Calculated properties

Q: What does DFT (r2SCAN) give for Ca<sub>2</sub>Ge<sub>4</sub>MgPd<sub>3</sub> (No. 115)?
A: The CIELAB lightness is 83, the colour parameter a* is -3, the b* value is 29 and the C*<sub>ab</sub> is 29.

Task: estimate the DFT (r2SCAN) result for Ac<sub>4</sub>Rh<sub>3</sub> (No. 12).
Answer: CIELAB lightness 75, colour parameter a* 0.00, b* value -1 and C*<sub>ab</sub> 1

Q: What does DFT (r2SCAN) give for Sc6Sn2Ge (P-62m)?
A: The CIELAB lightness is 74, the colour parameter a* is 0.00, the b* value is 1 and the C*<sub>ab</sub> is 1.

Task: estimate the DFT (r2SCAN) result for PtSc<sub>2</sub>Se (No. 63).
Answer: CIELAB lightness 67, colour parameter a* -1, b* value 0.00 and C*<sub>ab</sub> 1

Q: What does r²SCAN+rVV10 give for AsSn<sub>4</sub>Te<sub>3</sub> (No. 123)?
A: The CIELAB lightness is 89, the colour parameter a* is 3, the b* value is 2 and the C*<sub>ab</sub> is 3.

Q: What does DFT (r2SCAN) give for BaGeNiSn<sub>2</sub> (No. 107)?
A: The CIELAB lightness is 80, the colour parameter a* is 1, the b* value is 3 and the C*<sub>ab</sub> is 3.

Task: estimate the DFT (r2SCAN) result for AgRh<sub>2</sub>Sn (No. 225).
Answer: CIELAB lightness 78, colour parameter a* 3, b* value 8 and C*<sub>ab</sub> 9

Task: estimate the DFT (r2SCAN) result for LiZrP (I4/mmm).
Answer: CIELAB lightness 73, colour parameter a* 0.00, b* value 7 and C*<sub>ab</sub> 7

Task: estimate the DFT (r2SCAN) result for Mg<sub>2</sub>N<sub>4</sub>NbZr (No. 10).
Answer: CIELAB lightness 51, colour parameter a* -1, b* value -20 and C*<sub>ab</sub> 20

Q: What does DFT (r2SCAN) give for AsBe<sub>5</sub>Rh<sub>6</sub> (No. 65)?
A: The CIELAB lightness is 73, the colour parameter a* is 0.00, the b* value is -2 and the C*<sub>ab</sub> is 2.

Task: estimate the DFT (r2SCAN) result for Ca<sub>4</sub>In<sub>5</sub>Sn<sub>2</sub> (No. 10).
Answer: CIELAB lightness 85, colour parameter a* 0.00, b* value 3 and C*<sub>ab</sub> 3

Q: What does DFT (r2SCAN) give for Al<sub>3</sub>InPt<sub>2</sub>Sc<sub>2</sub> (No. 8)?
A: The CIELAB lightness is 78, the colour parameter a* is 1, the b* value is 5 and the C*<sub>ab</sub> is 5.

Task: estimate the DFT (r2SCAN) result for HfPo (P63/mmc).
Answer: CIELAB lightness 78, colour parameter a* -1, b* value 5 and C*<sub>ab</sub> 5

Task: estimate the DFT (r2SCAN) result for AlGa<sub>8</sub>Zn<sub>5</sub> (No. 82).
Answer: CIELAB lightness 92, colour parameter a* 0.00, b* value -1 and C*<sub>ab</sub> 1

Q: What does DFT (r2SCAN) give for MgRu<sub>6</sub>Sc<sub>5</sub> (No. 71)?
A: The CIELAB lightness is 64, the colour parameter a* is 15, the b* value is -8 and the C*<sub>ab</sub> is 18.

Task: estimate the DFT (r2SCAN) result for IrO<sub>6</sub>Sr<sub>2</sub>Ti (No. 225).
Answer: CIELAB lightness 58, colour parameter a* -10, b* value -1 and C*<sub>ab</sub> 10